Computed values

According to r²SCAN, TlPbCl3 (Pnma, No. 62) has a volume of 32.1 Å^3/atom. At the r²SCAN level, Rb6Al3H4F11 (P4/mmm) shows a total magnetic moment per atom of 0.00 Bohr magnetons per atom. According to r²SCAN, KPt4Zn2 (P4/mmm, No. 123) has a shear modulus μ of 26 GPa and a Young's modulus of 69 GPa. At the HSE06 level, Rh4CuIn5 (P4/m, No. 83) shows a calculated E_gap of 0.00 eV. At the r²SCAN+rVV10 level, YSc3C3 (P213) shows a total magnetic moment per atom of 0.00 Bohr magnetons per atom. At the r²SCAN, against HSE06's band edges level, an interstitial H atom (H_i) in ScGa3O6 (Cm, No. 8) shows a donor transition level below the conduction band minimum of 0.43 eV, an acceptor energy level EA measured from the top of the valence band of 4.17 eV, an energy separation between the deepest defect level and the nearest band edge of 0.43 eV and an E_f(H_i⁺) at the VBM referenced to H2(g) of -2.14 eV. According to r²SCAN, LiLaCo26Ni14Al4B12 (R3m, No. 160) has a largest site-resolved magnetic moment of 1.59 μ_B, a net magnetization of 0.79 T, an absolute value of the spin polarization at EF of 39 % and an energy gain of the FM state over the most stable alternative spin configuration of 10 meV per magnetic atom. At the r²SCAN level, Lu2Hf3 (Cmme) shows an E_form of 0.06 eV atom⁻¹. According to HSE06, Mg3SnMo6O16 (R-3m) has a calculated E_gap of 2.19 eV. At the r²SCAN+rVV10 level, NaMg2GaTe4 (I-42m, No. 121) shows a ρ_calc of 4.03 g/cm^3 and a cohesion energy of 3.05 eV atom⁻¹. According to r²SCAN+rVV10, Ac3SbP2 (Immm, No. 71) has a ρ_calc of 7.11 g/cm^3, a formation energy with respect to competing phases of 42 meV atom⁻¹ and a cohesion energy of 5.18 eV atom⁻¹. According to r²SCAN, Zr4Co7Sn4 (P-43m) (elements: metals) (remark: another defect is cheaper) has a minimum site-exchange energy of two unlike atoms of 2.98 eV.